DFT results

DFT-r2SCAN gives SnGe2Te3 in Cm a lowest optical-branch frequency at the BZ center (negative for an imaginary mode) of 57.20 1/cm.

DFT-r2SCAN gives SrCa3Mg6Ga2 in R3m a cell volume per atom of 26.4 Å3/atom.